Computed values

formula & system & theory & remark & shortest bond length F-Ga (to the surface) [Å] & longest bond length F-Ga (to the surface) [Å] & height above the adsorbate-free surface's top heavy atom [Å] \\
\hline
pristine β-Ga$_2$O$_3$(010) & F atom (bonded to 2 Ga of the surface; one of 3 alike) of reacted NF3 (split into NO (with O from the slab, with no bond to the surface) and 3 × F (on Ga)), coverage 0.73 per nm² & r2SCAN+rVV10 & the surface is metastable, as it has a lower form; other products may be lower & 1.85 & 2.18 & 0.0 \\